Calculated properties

the reaction Ir(MeCp)(cod)* → Ir(cod)* + (MeCp)* on Ir(111) precovered with 7.4 O per nm² (1.61 nm² cell, cod: 1,5-cyclooctadiene) was studied in harmonic transition-state theory on r²SCAN+rVV10//rev-vdW-DF2 (remark: the same calculation in rev-vdW-DF2 missed its lab check on clean surfaces' barriers; any barrier to entering the layer is left out; DFT didn't follow the whole path; may be too fast, as any rise to the separated fragments isn't counted), where its log10 of the reactive uptake coefficient at 300 °C, excluding site blocking by the layer equals -4.8. Within r²SCAN ΔSCF on r²SCAN+rVV10 geometries, an O atom (bonded to C and Si, and to Ru of the surface; one of 2 alike) of intact adsorbed (3-aminopropyl)triethoxysilane on Ru(0001) surface with a 1/4 ML p(2×2) oxygen adlayer in hcp hollow sites (surface concentration Γ = 0.57 nm⁻²) (remark: its lab check passed, but had no case like this) is found to have an O 1s core-level binding energy (CLBE, Fermi-level reference, aligned to one measured peak) of 532.33 eV. Within HSE06, Tc on Ge's site in rutile GeO2 (P42/mnm) (charge 0, spin 3/2, about D2h symmetry, nucleus: Ge with 6 O at 1.86 to 1.92 Å, 2.92 Å from the atom with the most spin, mean of 2 alike) (remark: the isotropic part lacks core polarization) is found to have a ⁷³Ge isotropic HF parameter a of -10.1 MHz and an anisotropic ⁷³Ge hyperfine coupling constant b (A∥ = a + 2b) of -0.26 MHz. An O atom (bonded to 3 Ga; to 4 Ga without the defect; 2.73 Å from the defect) at an O vacancy holding two H (charge +2; as one H on metal and a hydroxyl; the missing O was bonded to 2 In and 1 Ga; nearest metals Ga at 1.9 Å, In at 2.3 Å, In at 2.4 Å, In at 3.4 Å and Ga at 3.5 Å) in In-Ga-O in the amorphous phase (In:Ga at. ratio 1:2) was studied in r2SCAN (remark: such values missed their lab check; a learned potential made the glass; includes a lasting rearrangement of the glass), where its oxygen-17 quadrupolar coupling C_Q equals 3.07 MHz and its quadrupolar asymmetry parameter ηQ equals 0.31. CuI* → Cu* + I* on Al-terminated θ-CuAl2(001) with 15.7 Al/nm² preadsorbed (surface cell area 1.46 nm²) was studied in harmonic transition-state theory on r²SCAN+rVV10//rev-vdW-DF2 (remark: the same calculation in rev-vdW-DF2 missed its lab check on clean surfaces' barriers; the surface itself rearranges), where its base-10 logarithm of the reactive sticking coefficient at 300 °C equals 0.0. Within binary-encounter-Bethe (BEB) theory on G0W0 levels//ωB97X-D3(BJ), gaseous AlH(NH2)2 (name: diamidohydridoaluminium) (remark: not checked against measurements) is found to have a total electron-impact ionization cross section at 10 eV of 0.0463 Å², a total electron-impact ionization cross section at 12 eV of 0.525 Å², a total electron-impact ionization cross section at 15 eV of 1.65 Å², a total electron-impact ionization cross section at 20 eV of 3.75 Å², a total electron-impact ionization cross section at 30 eV of 6.56 Å² and a total electron-impact ionization cross section at 50 eV of 8.71 Å². Within HSE06 ΔSCF on r²SCAN+rVV10 geometries, a Cl atom (in Cl3Ti; bonded to Ti, and to Zr of the surface) of the adsorbed product of the step TiCl3* → TiCl2* + Cl* (earlier: TiCl4 dissociates at its bond to Cl) on clean (-111)-oriented monoclinic ZrO2 surface (surface concentration Γ = 0.75 nm⁻²) (remark: not checked against measurements; the product may have lower forms) is found to have an EB(Cl 2p3/2) − EB(Cl 2p3/2, Cl bonded to Ti in TiCl4 gas) of -1.63 eV. Within HISS, an interstitial H atom neighboring an interstitial H atom in beta-trisilicon tetranitride (spin-polarized, total moment 0 μB at charge state +2 and 1 μB at charge state +1) (remark: one charge is never the lowest (negative U); the pair isn't bound at some charges; one vibration describes it poorly; from an extrapolated curve; such values missed their lab check) is found to have a Huang–Rhys factor in charge state +1, starting from the geometry of charge state +2 of 28. Within HSE06, a vanadium substitutional on Sn in rutile tin(IV) oxide (P4_2/mnm) (spin-polarized, total moment 1 μB at charge state 0 and 2 μB at charge state -1) (remark: such values missed their lab check) is found to have an emission linewidth at 0 K for hole capture by the -1 charge state of 0.58 eV. Within HSE06 on r²SCAN geometries, GaAs (F-43m) with Zr on 6.25% of the Ga sites (1.4×10²¹ cm⁻³) (periodic array of neutral dopants, at the undoped r2SCAN lattice, no spin-orbit coupling) (remark: not checked against measurements) is found to have a position of the L conduction-band minimum relative to Ec before doping of 0.414 eV and a dopant-induced change in the L-valley offset from the conduction band edge of -0.096 eV. An O vacancy with added 2 H (charge +4; 0.3 Å into the amorphous In3GaZn2O8 from the interface; nearest its centre are O at 1.1 Å, Zn at 1.3 Å and H at 2.4 Å) in a stack of bilayer of a-HfO2 on top of a-In3GaZn2O8 was studied in PBEsol on HSE06 geometries (remark: atoms' shifts narrowly missed their lab check; one small model of the interface; includes a wider rearrangement of the stack; the passivant doesn't stay bonded at the defect), where its initial-state Hf 4f XPS shift produced by the defect at a single atomic site 3.2 Å from its center equals 0.86 eV, its initial-state O 1s XPS shift produced by the defect at a single atomic site 3.4 Å from its center equals 1.77 eV, its initial-state Ga 2p XPS shift produced by the defect at a single atomic site 3.7 Å from its center equals 0.80 eV, its initial-state O 1s XPS shift produced by the defect at a single atomic site 3.7 Å from its center equals 0.32 eV, its initial-state O 1s XPS shift produced by the defect at a single atomic site 3.8 Å from its center equals 0.83 eV and its initial-state In 3d XPS shift produced by the defect at a single atomic site 4.0 Å from its center equals 0.27 eV. Within HSE06 on r²SCAN+rVV10 geometries, MoS2 (2H polytype, P63/mmc) containing 7.7×10²⁰ C atoms per cm³ on 2.08% of its S lattice sites (layered bulk crystal, periodic neutral dopants, pristine r2SCAN+rVV10 cell, no SOC) (remark: not checked against measurements; other states lie between the host-like edges) is found to have a computed energy gap change due to doping, between the band edges of host character of 0.246 eV and a computed minimum filled-to-empty band gap E_gap of the doped material across the Brillouin-zone sampling points of 1.001 eV. the elementary step SiH3CH3* → SiH2CH3* + H* on the Si termination of NbSi2(10-12) at 6.5 nm⁻² Br precoverage (surface cell area 1.53 nm²) was studied in harmonic transition-state theory on optB88-vdW//rev-vdW-DF2 (remark: the same calculation in rev-vdW-DF2 missed its lab check on clean surfaces' barriers; the surface itself rearranges), where its log10(k_rev/s⁻¹) at 300 °C, per site at unit coverages equals 6.7 and its log10 of the reactive uptake coefficient at 300 °C, excluding site blocking by the layer equals -8.1. A S substitutional on O neighboring an O-site vacancy in monoclinic hafnium(IV) oxide (P2_1/c) (most stable configuration of each charge state) was studied in r2SCAN (remark: not checked against measurements), where its relaxation volume of the defect with charge 0 equals 2.1 Å3, its strain derivative of the formation energy in charge state 0 under tensile biaxial strain in the (001) plane equals -242 meV/% and its strain coefficient of the formation energy for uniaxial stress along [100], tension positive, charge state q = 0 equals -19 meV/%. Sn at a substitutional site neighboring an interstitial Cr atom in elemental silicon-I (charge +1, spin 5/2, about C2v symmetry, nucleus: Cr with 9 Si at 2.48 to 2.78 Å and 1 Sn at 2.84 Å, part of the defect and with the most spin) was studied in r²SCAN on HSE06 geometries (remark: transition-metal guests' couplings missed their lab check; the orbital term is left out, and may be large; in a test radical the isotropic part was over 25% off the all-electron value), where its ⁵³Cr isotropic HFCC a_iso equals 7.41 MHz and its anisotropic hyperfine constant b of ⁵³Cr (A∥ = a + 2b) equals 0.00 MHz. A Cr substitutional on La in hexagonal lanthanum sesquioxide (spin-polarized, total moment 2 μB at charge state +1 and 3 μB at charge state 0) was studied in DD-r²SCAN + one-dimensional multiphonon theory with HSE06 coupling (remark: the host also self-traps holes; from an extrapolated curve; such values missed their lab check badly, and real capture can be far faster), where its hole capture cross section by direct multiphonon emission at room temperature for the defect in charge state 0 equals 5.2e-20 cm².